Task: estimate the HSE result for ordered Hg0.5Zn0.5S (#186).
Answer: calculated energy gap 1.14 eV

Task: estimate the GGA-PBE result for Na3As-type rubidium arsenide (-2% biaxial strain parallel to (0001)).
Answer: calculated energy gap 0.00 eV

Q: What does PBE0 give for Al2In5NAs6 (#44)?
A: The calculated energy gap is 1.00 eV.

Task: estimate the GGA-PBEsol result for Zn2CaS2Se (#156).
Answer: calculated energy gap 1.57 eV

Task: estimate the GGA-PBE result for PdAu2CdZn4 (R-3m).
Answer: calculated energy gap 0.00 eV

Task: estimate the HSE06@PBE result for ordered Cd0.5Zn0.5S (#46) (-3% biaxial strain parallel to (100)).
Answer: calculated energy gap 2.42 eV

Task: estimate the GW (G₀W₀@LDA) result for calcium titanate (CaTiO3) (#221) (fixed PbTiO3 cell).
Answer: calculated energy gap 3.28 eV
In the lab, unstrained CaTiO3 (perovskite, Pnma) shows a band gap of 3.56 eV.

Task: estimate the revPBE result for a nanosheet of PtSnZr2Te8.
Answer: calculated energy gap 0.00 eV

Q: What does GGA-PBEsol give for Ti2CoNiSi2 (Amm2) (+3% biaxial strain in the (010) plane, other dimensions held)?
A: The calculated energy gap is 0.00 eV.

Task: estimate the PBE0 result for ordered Ge0.2Si0.8C (#119).
Answer: calculated energy gap 2.94 eV

Q: What does DFT-LDA give for AlGaIn2O6 (#8)?
A: The calculated energy gap is 1.78 eV.

Q: What does HSE give for Pt2NCl (#115) (+0.8% biaxial strain parallel to (001))?
A: The calculated energy gap is 0.00 eV.